Computed values

Hf₃Lu₂ (space group P2/m, No. 10) by r²SCAN → density 11.86 g/cm^3, decomposition energy (negative if stable) 42 meV per atom, cohesive energy of the solid 5.51 eV atom⁻¹, density of states at the Fermi level 0.78 per eV per atom
CaCoMg₁₄O₁₆ (space group Pmmm, No. 47) by r²SCAN+U → net magnetic moment μ 0.00 Bohr magnetons per atom
Co₃Pt (space group P2/m, No. 10) by r²SCAN → calculated band gap 0.00 eV
BaCl₂In₂O₆Sr₃ (space group P4̄2₁m, No. 113) by r²SCAN+rVV10 → density 5.37 g/cm^3, decomposition energy (negative if stable) 19 meV per atom, cohesive energy of the solid 5.02 eV atom⁻¹
BaSi2O5 (space group Pnma) by G0W0@r²SCAN → one-shot GW band gap 8.06 eV
CuTa2O6 (space group P42/mnm) by r²SCAN+U+rVV10 → maximum local moment m_max 0.77 μB, magnetisation μ_0M 0.00 T, lowest energy among non-FM spin configurations, referenced to FM -9 meV per magnetic atom
BiKO₆PbTe (space group P2₁, No. 4) by r²SCAN → mean atomic volume 15.0 Å³ per atom
LaMoN₃ (space group Pna2₁, No. 33) by r²SCAN → modulus of rigidity (G) 69 GPa, elastic modulus 181 GPa
BaBiCl5 (space group C2/c) by HSEsol → net magnetic moment μ 0.00 Bohr magnetons per atom
Hf2ZrPbB5 (space group P-6m2) by PBEsol → heat of formation -0.90 eV atom⁻¹
(0001)-oriented Hf₇Ir₂N₆ surface (space group R3̄m, No. 166), slab: large by r²SCAN → F adsorption energy (r2SCAN) -0.25 eV
La4Sc4PSe10Br (space group P1), (001) surface by r²SCAN (remark: may be polar) → surface formation energy 0.59 J m⁻²
B₆V₅ (space group I4₁/amd, No. 141) by r²SCAN → density of states at the Fermi level 0.34 per eV per atom
Ge₂Pd₆Te (space group P6̄2m, No. 189) by r²SCAN+rVV10 → heat of formation -0.44 eV atom⁻¹
Fe₂MgO₄ (space group Imma, No. 74) by r²SCAN → net magnetic moment μ 0.00 Bohr magnetons per atom [measured: Fe2MgO4 (spinel, Fd-3m): saturation moment per atom 0.157 μB]
Cr₂O₂₄P₄PbSn₃ (space group P1, No. 1) by r²SCAN+rVV10 → heat of formation -1.99 eV atom⁻¹